DFT results

Ta7Nb in I4/mmm by r2SCAN => PDOS(EF) of tantalum 5d orbitals per eV per atom of Ta 1.06, PDOS(EF) of niobium 4d orbitals per eV per atom of Nb 1.07
Zr5Si3P in P63/mcm by r2SCAN => PDOS(EF) of zirconium 4d orbitals per eV per atom of Zr 0.56, PDOS(EF) of silicon 3p orbitals per eV per atom of Si 0.093, PDOS(EF) of phosphorus 3p orbitals per eV per atom of P 0.18
Pt8Ga2Sn in No. 12 by r2SCAN => PDOS(EF) of platinum 5d orbitals per eV per atom of Pt 0.48, PDOS(EF) of gallium 4s orbitals per eV per atom of Ga 0.061, PDOS(EF) of gallium 4p orbitals per eV per atom of Ga 0.20, PDOS(EF) of tin 5s orbitals per eV per atom of Sn 0.10, PDOS(EF) of tin 5p orbitals per eV per atom of Sn 0.20
BiPtTeO6 in No. 163 by r2SCAN => PDOS(EF) of bismuth 6s orbitals per eV per atom of Bi 0.010, PDOS(EF) of bismuth 6p orbitals per eV per atom of Bi 0.26, PDOS(EF) of platinum 5d orbitals per eV per atom of Pt 0.46, PDOS(EF) of tellurium 5s orbitals per eV per atom of Te 0.19, PDOS(EF) of tellurium 5p orbitals per eV per atom of Te 0.038, PDOS(EF) of oxygen 2p orbitals per eV per atom of O 0.10